| formula | system | theory | remark | initial-state O 1s core-level shift (CLS) from the mean O binding energy in the defect-free film [eV] | initial-state ΔBE(O 1s) vs. the same atom without the defect [eV] |
|---|---|---|---|---|---|
| InGaZnO4 in a low-density amorphous state at 5.24 g/cm³ | O atom (of a hydroxyl; neighbours Zn at 2.01 Å (which has 4 O), Zn at 2.06 Å (5 O), In at 2.45 Å (6 O); H at 0.975 Å; 0.98 Å from the defect) at interstitial H (charge -1; as a hydroxyl; nearest metals Ga at 2.4 Å, Zn at 2.5 Å, Zn at 2.5 Å, In at 2.6 Å and In at 3.1 Å) | r2SCAN meta-GGA | not checked against measurements; a learned potential made the glass; metals trap two of the electrons, and in HSE06 such forms are almost never as stable as charge +1; includes a lasting rearrangement of the glass; without the cell's charged background, about 0.2 eV higher per unit of positive charge; with the core hole its sign may differ | 0.12 | 0.73 |